Computed values

Li$_3$CaZn$_8$ (space group P3m1) | r2SCAN meta-GGA | cell volume per atom: 16.4 Å^3/atom
Mg$_6$Ag$_{10}$Ga (space group P$\bar{3}$1m) | r2SCAN meta-GGA | cell volume per atom: 18.1 Å^3/atom
La$_2$Tc$_2$O$_9$ (space group P$\bar{1}$) | r2SCAN meta-GGA | cell volume per atom: 13.4 Å^3/atom
Ta$_5$VFe$_4$ (space group P4/mmm) | r2SCAN meta-GGA | cell volume per atom: 14.6 Å^3/atom
Ti2PtAgAl2 (space group P-6m2) | r2SCAN meta-GGA | cell volume per atom: 15.9 Å^3/atom
YTiTaO$_6$ (space group P$\bar{3}$1c) | r2SCAN meta-GGA | cell volume per atom: 12.4 Å^3/atom
PdAm(IO$_3$)$_4$ (space group P1) | r2SCAN meta-GGA | cell volume per atom: 16.2 Å^3/atom
Sc6AsN2S3 (space group C2/m) | r2SCAN meta-GGA | cell volume per atom: 16.0 Å^3/atom